{"compound": "(Zn, Hf)-codoped w-AlN with Zn on 4.17% and Hf on 4.17% of cation sites", "system": "stress-free, one quasi-random Al44Zn2Hf2N48 cell", "method": "DFT-PBEsol", "remark": "the same calculation in r2SCAN+rVV10 missed its lab check", "thickness-mode electromechanical coupling coefficient kt² [%]": 8.8}
{"compound": "wurtzite AlN with 4.17% In on the cation sublattice", "system": "stress-free, one quasi-random Al46In2N48 cell", "method": "r2SCAN+rVV10", "remark": "this method missed its lab check", "thickness-mode electromechanical coupling coefficient kt² [%]": 6.5}
{"compound": "wurtzite GaN with 8.33% Gd on the cation sublattice", "system": "(0001) film at +1% biaxial strain, one quasi-random Ga44Gd4N48 cell", "method": "DFT-r2SCAN", "remark": "not checked against measurements", "thickness-mode electromechanical coupling coefficient kt² [%]": 3.7}
{"compound": "(Be, Zr)-codoped w-AlN with Be on 4.17% and Zr on 4.17% of cation sites", "system": "stress-free, one quasi-random Al44Be2Zr2N48 cell", "method": "DFT-HSE06", "remark": "the same calculation in r2SCAN+rVV10 missed its lab check", "thickness-mode electromechanical coupling coefficient kt² [%]": 8.4}
{"compound": "wurtzite Al0.67Sc0.33N with Zn on 12.5% of the cation sites and compensating vacancies on 4.17% of the N sites", "system": "stress-free, one quasi-random Al26Sc16Zn6N46 cell", "method": "DFT-HSE06", "remark": "the same calculation in r2SCAN+rVV10 missed its lab check", "thickness-mode electromechanical coupling coefficient kt² [%]": 21.4}
{"compound": "(Zn, Si)-codoped w-GaN with Zn on 8.33% and Si on 8.33% of cation sites", "system": "(0001) film at +2% biaxial strain, one quasi-random Ga40Zn4Si4N48 cell", "method": "DFT-r2SCAN", "remark": "not checked against measurements", "thickness-mode electromechanical coupling coefficient kt² [%]": 2.4}
{"compound": "(Li, Nb)-codoped w-GaN with Li on 8.33% and Nb on 8.33% of cation sites", "system": "stress-free, one quasi-random Ga40Li4Nb4N48 cell", "method": "r2SCAN+rVV10", "remark": "not checked against measurements", "thickness-mode electromechanical coupling coefficient kt² [%]": 1.8}
{"compound": "AlN:P (wurtzite, 8.33% of anion sites substituted)", "system": "stress-free, Al48P4N44 cell", "method": "DFT-HSE06", "remark": "the same calculation in r2SCAN+rVV10 missed its lab check", "thickness-mode electromechanical coupling coefficient kt² [%]": 6.6}
{"compound": "(Be, Sn)-codoped w-AlN with Be on 4.17% and Sn on 4.17% of cation sites", "system": "stress-free, one quasi-random Al44Be2Sn2N48 cell", "method": "DFT (LDA)", "remark": "the same calculation in r2SCAN+rVV10 missed its lab check", "thickness-mode electromechanical coupling coefficient kt² [%]": 7.7}
{"compound": "(Ca, Si)-codoped w-AlN with Ca on 8.33% and Si on 8.33% of cation sites", "system": "(0001) film at +3% biaxial strain, one quasi-random Al40Ca4Si4N48 cell", "method": "DFT-r2SCAN", "remark": "the same calculation in r2SCAN+rVV10 missed its lab check", "thickness-mode electromechanical coupling coefficient kt² [%]": 14.9}
{"compound": "wurtzite GaN with Zn on 8.33% of the cation sites and Si on 8.33% of the cation sites", "system": "stress-free, one quasi-random Ga40Zn4Si4N48 cell", "method": "DFT-HSE06", "remark": "not checked against measurements", "thickness-mode electromechanical coupling coefficient kt² [%]": 1.3}
{"compound": "wurtzite GaN with La on 33.3% of the cation sites", "system": "(0001) film at -3% biaxial strain, one quasi-random Ga32La16N48 cell", "method": "r2SCAN+rVV10", "remark": "not checked against measurements; functionals disagree widely", "thickness-mode electromechanical coupling coefficient kt² [%]": 0.8}